Calculated properties

Formula & Symmetry & System & Theory & Remark & Result \\
\hline
HfNb$_{2}$CN$_{2}$ & I4mm & (110)-oriented surface, 4.4 Å film & DFT-HSE06 & doubtful & WF 2.51 eV \\
rutile SnO$_{2}$ & P4$_{2}$/mnm & manganese-on-tin substitution (MnSn), 1 in 8 & DFT-r2SCAN & - & unit-cell edge length a 4.718 Å; lattice constant c 3.163 Å; average nearest-neighbor distance at the 6-coordinate dopant site 1.939 Å; atomic volume change ΔΩ/Ω$_{0}$ -2.922 % \\
Pd$_{8}$Al$_{2}$Sb & C2/m & (100)-oriented surface, 6.6 Å film & HSE03 & - & density of states within about 0.2 eV of the Fermi energy 0.341 states/eV per atom \\
Ba$_{2}$LaTaO$_{6}$ & C2/m & indium-on-tantalum substitution (InTa), 1 in 4 & BLYP & - & net spin magnetic moment per cell 1.983 Bohr magnetons; max. atomic spin moment m$_{s}$ 0.204 Bohr magnetons \\
Nb$_{4}$GeSe$_{8}$ & C2/m & ultrathin sheet, 1 layer & DFT-HSE06 & doubtful: it includes the strain energy of another functional's geometry & formation energy -0.89 eV atom⁻¹ \\
Ba$_{2}$LaIrO$_{6}$ & R$\bar{3}$ & fluorine-on-oxygen substitution (FO), 1 in 18 & DFT-r2SCAN & - & density of states within about 0.4 eV of the Fermi energy 0.291 states/eV per atom; spin polarisation in the vicinity of the Fermi level -85.80 %; net spin magnetic moment per cell 5 Bohr magnetons; max. atomic spin moment m$_{s}$ 0.942 Bohr magnetons \\
Zn$_{2}$In$_{3}$ & P4/mbm & (100)-oriented surface, 7.2 Å film & DFT-HSE06 & - & WF 4.16 eV \\
Ir2P3N & P21 & - & DFT-HSE06 & - & ΔH$_{mix}$ relative to IrN$_{2}$ (P21/c) and IrP$_{2}$ (P21/c) 158.7 meV/atom \\
V$_{2}$Mo$_{7}$ & P$\bar{3}$m1 & neutral vacant vanadium site ($\mathrm{Va_{V}}$), 36-atom cell, Mo-rich & DFT-PBEsol & - & energy of formation 3.36 eV \\
HfTi$_{2}$Al$_{4}$ & I4/mmm & (101)-oriented surface, 8.3 Å film & DFT-r2SCAN & - & mean NN distance 2.639 Å; slab thickness between the outermost nuclei 6.568 Å; minimum interatomic distance 2.567 Å \\
Hf3ZrCr2Mn6 & R3m & - & DFT (LDA) & doubtful: it includes the strain energy of another functional's geometry & ΔH$_{mix}$ relative to Zr$_{2}$CrMn$_{3}$ (R$\bar{3}$m) and Hf$_{2}$CrMn$_{3}$ (R$\bar{3}$m) 0.465 meV/atom \\
Ag$_{3}$BrI$_{2}$ & Imm2 & (010)-oriented surface, 13.5 Å film & DFT-r2SCAN & - & ionization energy 6.14 eV \\
CrB-type YGe & - & (110)-oriented surface, 3.9 Å film & DFT-PBEsol & - & surface energy per unit area 1.71 J m⁻² \\
Cs$_{2}$SrMnBr$_{6}$ & P$\bar{3}$m1 & neutral lithium at an interstitial site ($\mathrm{Li_{i}}$), 30-atom cell & r2SCAN+rVV10 & - & net spin magnetic moment per cell 14 Bohr magnetons; max. atomic spin moment m$_{s}$ 4.609 Bohr magnetons \\
TlNiGaF$_{6}$ & P312 & (11$\bar{2}$0)-oriented surface, 7.8 Å film & DFT-r2SCAN & - & max. atomic spin moment m$_{s}$ 1.756 Bohr magnetons \\
Nb$_{2}$Au & I4/mcm & - & DFT-PBEsol & - & density of states within about 0.4 eV of the Fermi energy 1.014 states/eV per atom \\